r²SCAN run on Mo3Al/amorphous Al2O3 (remark: a learned potential made the glass) finished: electrode work function (WF) after interface cleavage = 4.060 eV, work of separation W_sep without relaxation = 1.828 J/m2
r2SCAN+rVV10 with HSE06 band edges run on P2/c InNbO4(010) on R-3c AlF3(01-12) finished: valence band step from AlF3 to InNbO4 = 2.66 eV, conduction band step from AlF3 to InNbO4 = -3.22 eV
HSE run on MgGeAs2(001)/Ge(100) interface, fit 3 (remark: this method missed its lab check) finished: valence band step from Ge to MgGeAs2 = -0.51 eV, conduction band step from Ge to MgGeAs2 = 0.30 eV
r2SCAN with HSE06 band edges run on Ru3Nb on amorphous Al2O3 (remark: a learned potential made the glass; doubtful) finished: hole injection barrier = 4.018 eV
r2SCAN+rVV10 with HSE06 band edges run on Fm-3m Cu(111) on I41/amd LuPO4(100) (remark: this method failed a lab check: a barrier's change between two metals on one substrate) finished: electron injection barrier = 3.71 eV, hole injection barrier = 4.58 eV
r²SCAN run on TaPd2/AlAs(001) finished: specific interface energy γ_i = 0.62 J/m2
r2SCAN with HSE06 band edges run on Pt3Pb on Si(001) (remark: this method failed its lab check) finished: electron injection barrier = 0.62 eV, hole injection barrier = 0.50 eV
r²SCAN run on TaPd2/Si(110) finished: specific interface energy γ_i = -0.05 J/m2
r2SCAN+rVV10 run on NaBr(110) on a BaZnF4(010) substrate finished: W_sep = 0.50 J/m2, minimum interfacial distance = 2.30 angstrom, interface dipole (ID) = 0.72 eV
r2SCAN with HSE06 band edges run on NbAu2/InGaP2(001) (remark: this method failed its lab check) finished: electron injection barrier = 0.76 eV, hole injection barrier = 0.98 eV
r2SCAN+rVV10 run on SrCaSn(100) on a MgF2(101) substrate finished: W_sep = 0.57 J/m2, minimum interfacial distance = 2.31 angstrom, interface dipole (ID) = -0.38 eV
r2SCAN+rVV10 with HSE06 band edges run on Na3AgO2(110)/cubic GeTe(100) interface finished: valence band step from GeTe to Na3AgO2 = -0.72 eV, conduction band step from GeTe to Na3AgO2 = 1.30 eV